Simulation summary

Q: What does DFT-PBEsol give for tetragonal CdLi2GeSe4 (space group I-42m) (remark: without LO-TO splitting)?
A: The highest-frequency Γ mode without LO–TO splitting is 278 1/cm.

Q: What does DFT (r2SCAN) give for orthorhombic ordered InAs0.4Sb0.6 (space group Imm2) (biaxially strained by -3% in the (001) plane) (remark: without LO-TO splitting)?
A: The highest-frequency Γ mode without LO–TO splitting is 218 1/cm.

Task: estimate the hybrid DFT (HSE06) result for monoclinic Pb3Si4Ge (space group Pm).
Answer: calculated energy gap 0.00 eV

Q: What does hybrid DFT (HSE06) give for monoclinic AgK3Br3I (space group Cm)?
A: The calculated minimum direct energy gap is 4.113 eV, the Hill shear modulus is 6.33 GPa, the aggregate Young's modulus Y (VRH) is 16.23 GPa, the ν (Hill average) is 0.281, the longitudinal acoustic velocity (polycrystalline average) is 2.514 km s⁻¹ and the transverse acoustic velocity vT in polycrystalline form is 1.387 km s⁻¹.